DFT results

Calculations on the reaction Si-O + CH3OH → Si-OCH3 + H-O of one molecule with one Si-O bond in Si<sub>27</sub>C<sub>18</sub>O<sub>45</sub>H<sub>54</sub> model of organosilicate glass (SiCOH) with a methyl-to-silicon ratio of 2:3 (at a typical Si–O–Si linkage of 150°, breaking bond 1.62 Å, target Si bonded to 3 O and 1 C, leaving O to 2 Si) with r2SCAN+rVV10 (remark: not checked against measurements; the glass is a bond-switching model) yield an E(pre-reaction complex) − E(empty glass) − E(free molecule) of -0.41 eV.

With r2SCAN+rVV10, we obtain for the reaction Si-H + H2O → Si-OH + H2 of one molecule with one Si-H bond in hydrogenated amorphous silicon carbonitride (SiCN:H) with 39% H (modelled as Si36N22C28H54) (at one 1.49 Å bond picked as typical, with the attacked Si bonded to 1 H, 1 N and 2 C, and the leaving H to 1 Si) (remark: not checked against measurements; the glass is a bond-switching model) an E(pre-reaction complex) − E(empty glass) − E(free molecule) of -0.66 eV.